With r²SCAN, we obtain for Ni4Mg2AsP3 [Amm2, orthorhombic] (remark: doubtful: the cell and its end members may not have kept one structure) a formation energy referenced to the I4/mmm phases of MgNi2P2 and MgNi2As2 of 5.237 meV/atom.
With r²SCAN, we obtain for CdZn5MgO7 [Cm, monoclinic] an average distance d_avg from Zn to the 4 nearest atoms of 1.977 Å and an average distance d_avg from Cd to the 4 nearest atoms of 2.182 Å.
With RS-DDH, we obtain for SnZnAg2S4 [I-42m, tetragonal] (biaxial ε_∥ = +1%, (110) plane) a calculated energy band gap of 1.41 eV.
Calculations on Ga4BP4Sb [R3m, rhombohedral] with r²SCAN yield an E_form of -0.18 eV/atom.